Calculated properties

Calculations on the AlCuPt(110) surface (F-43m, cubic) (8.2-Å-thick slab) with DFT-r2SCAN yield a density of electronic states g(E) within roughly 0.2 eV on either side of the Fermi level of 0.368 states/eV per atom.